Calculated properties

compound & space group & system & theory & calculated electronic band gap [eV] \\
\hline
BeCdGeS3O & P1 & -2% biaxial strain in the (010) plane & WC & 1.69 \\